Simulation summary

Calculations on one He atom on free-standing graphene with a trivacancy (at the maximum of the minimum-energy path through the sheet) with r2SCAN+rVV10 yield an ω_max of the guest (harmonic, fixed sheet) of 836 cm⁻¹, a 2nd largest harmonic wavenumber from the guest-only partial Hessian (sheet frozen) of 573 cm⁻¹ and an imag. freq. along the path (fixed sheet) of 406 cm⁻¹. Calculations on a single B atom on free-standing monolayer 1H-WSe2 with two Se vacancies, one per face, as close together as possible (at the landing position) with r2SCAN+rVV10 yield an ω_max of the guest (harmonic, fixed sheet) of 740 cm⁻¹, a 2nd largest harmonic wavenumber from the guest-only partial Hessian (sheet frozen) of 506 cm⁻¹ and a harmonic wavenumber ν̃ of the 3rd highest guest mode (rigid sheet) of 468 cm⁻¹. With r2SCAN+rVV10, we obtain for one Si atom on a suspended h-BN monolayer with a V_B whose 3 rim atoms are O-substituted (at the maximum of the minimum-energy path through the sheet) (remark: bonds of the sheet break open) an ω_max of the guest (harmonic, fixed sheet) of 569 cm⁻¹, a 2nd largest harmonic wavenumber from the guest-only partial Hessian (sheet frozen) of 455 cm⁻¹ and a harmonic wavenumber ν̃ of the 3rd highest guest mode (rigid sheet) of 274 cm⁻¹. With r2SCAN+rVV10, we obtain for a single O atom on free-standing monolayer 1H-MoS2 with two S vacancies, one per face, as close together as possible (at the maximum of the minimum-energy path through the sheet) (remark: bonds of the sheet break open) an ω_max of the guest (harmonic, fixed sheet) of 572 cm⁻¹, a 2nd largest harmonic wavenumber from the guest-only partial Hessian (sheet frozen) of 569 cm⁻¹ and a 3rd highest harmonic frequency of the guest with the sheet frozen, imaginary given as negative of -254 cm⁻¹. Calculations on one Cl atom on free-standing graphene with a divacancy whose 4 rim atoms are replaced by N (at the landing position) with r2SCAN+rVV10 yield an ω_max of the guest (harmonic, fixed sheet) of 134 cm⁻¹. With r2SCAN+rVV10, we obtain for one C atom on free-standing graphene with a divacancy whose 4 rim atoms are replaced by N and O in turn (at the maximum of the minimum-energy path through the sheet) (remark: changing places with one of the sheet's atoms may be far easier) an ω_max of the guest (harmonic, fixed sheet) of 1067 cm⁻¹, a 2nd largest harmonic wavenumber from the guest-only partial Hessian (sheet frozen) of 657 cm⁻¹ and a 3rd highest harmonic frequency of the guest with the sheet frozen, imaginary given as negative of -195 cm⁻¹. Calculations on one H2S molecule on monolayer h-BN (free-standing) with a bicyclic 10-atom pore, one H on each of its 8 edge atoms (at the permeation transition state, relaxed defect with two inequivalent sides, one labeled upper) with r2SCAN+rVV10 yield an ω_max of the guest (harmonic, fixed sheet) of 2708 cm⁻¹, a 2nd largest harmonic wavenumber from the guest-only partial Hessian (sheet frozen) of 2636 cm⁻¹, a harmonic wavenumber ν̃ of the 3rd highest guest mode (rigid sheet) of 1185 cm⁻¹, a 4th highest harmonic frequency from the guest-only partial Hessian of 327 cm⁻¹, a 5th highest harmonic frequency from the guest-only partial Hessian of 202 cm⁻¹ and a 6th highest harmonic frequency from the guest-only partial Hessian of 156 cm⁻¹. With r2SCAN+rVV10, we obtain for one O atom on free-standing graphene with a four-atom hole (one C and its three neighbours) whose 6 rim atoms each carry one H (at the maximum of the minimum-energy path through the sheet) an ω_max of the guest (harmonic, fixed sheet) of 641 cm⁻¹, a 2nd largest harmonic wavenumber from the guest-only partial Hessian (sheet frozen) of 311 cm⁻¹ and a harmonic wavenumber ν̃ of the 3rd highest guest mode (rigid sheet) of 241 cm⁻¹.